Calculated properties

Task: estimate the r²SCAN result for an O atom (bonded to 1 In, 2 Ga and 1 Zn at 1.85 to 2.17 Å) in amorphous InGaZnO₄ quenched at 270 K/ps (quenched sample no. 3, free of defects) (remark: such values missed their lab check; a learned potential made the glass).
Answer: nuclear quadrupole coupling constant C_Q of ¹⁷O 1.96 MHz and quadrupolar asymmetry parameter η_Q 0.74